Computed values

r²SCAN run on ZnTe doped to 10^18.85 cm⁻³ with phosphorus and grown at 1000 °C with the anion chemical potential a fraction 1 of the way from the anion-poor to the anion-rich limit finished: log10 hole carrier concentration (cm-3) = 19.52, acceptor transition level relative to the VBM = 0.0447 eV, log₁₀ of the charge carried by compensating defects in e per cm³ = 14.81, chemical-potential supersaturation = -0.142 eV